tetragonal Pb₂BiNbO₆ [P4/mmm, no. 123]
functional: r²SCAN
atomic volume: 15.2 Å^3/atom

trigonal Sr₃HfTi₂O₉ [P-3m1, no. 164], +3% biaxial strain in the (0001) plane
functional: MACE-MPA-0 (machine-learned potential)
strain-induced change in total energy: 22.79 meV atom⁻¹
mean in-plane stress σ∥ (positive = tensile): 9.184 GPa

orthorhombic GeSc₂Se₂Te₂ [Imm2, no. 44]
functional: PBEsol
maximum first-shell bond length around scandium: 2.911 Å

monoclinic Ga₃PAs₂ [Cc, no. 9]
functional: GLLB-SC
electron effective mass m*: 0.07 m_e

BeZnO2 [P3m1], -1.5% uniaxial strain along [1-100]
functional: PET-OMAD-S+D3(BJ) (machine-learned potential)
strain-induced change in total energy: 1.121 meV atom⁻¹
uniaxial tensile stress (negative in compression): -2.666 GPa

rhombohedral Fe₂AsBr [R-3m, no. 166]
functional: PBEsol
theoretical energy gap: 0.00 eV

monoclinic In₃FeO₆ [Pc, no. 7]
functional: r²SCAN
largest single-site spin moment (m_max): 4.120 μ_B

tetragonal Fe₅CoPtNi [P4/mmm, no. 123], -1.6% uniaxial strain along [010]
functional: PBE
density of states within about 0.2 eV of the Fermi energy: 0.954 states/eV per atom
spin polarisation near the Fermi level: -46.90 %
largest single-site spin moment (m_max): 2.631 μ_B

Cd2ZnCl6 [C2/m]
functional: PBE+D3(BJ)
electron effective mass m*: 0.38 m_e

ZrSeTe, atomically thin sheet, on the lattice of MoSeTe
functional: PBE
remark: doubtful
work function φ: 4.41 eV

monoclinic Ge₂BiSb₃Te₈ [Cm, no. 8], -1.5% uniaxial strain along [010]
functional: r²SCAN
strain-induced change in total energy: 0.137 meV atom⁻¹

cubic TiAl₃N₄ [P-43m, no. 215]
functional: rVV10
theoretical energy gap: 0.00 eV

tetragonal Ba₂SrCaTi₄O₁₂ [I4/mmm, no. 139], +2% biaxial strain in the (110) plane
functional: LDA
ε⊥ (normal to the (110) plane): -1.372 %

tetragonal PbSrZr₂O₆ [P4/mmm, no. 123], at 12 GPa
functional: PBE
theoretical minimum direct band gap: 3.280 eV

trirutile Al₂TeO₆
functional: MACE-MPA-0 (machine-learned potential)
K0: 205 GPa

shandite Ni₃Sn₂S₂, +3% biaxial strain in the (11-20) plane
functional: PET-MAD-S 1.6 (machine-learned potential)
strain-induced change in total energy: 10.14 meV atom⁻¹
mean in-plane stress σ∥ (positive = tensile): 3.024 GPa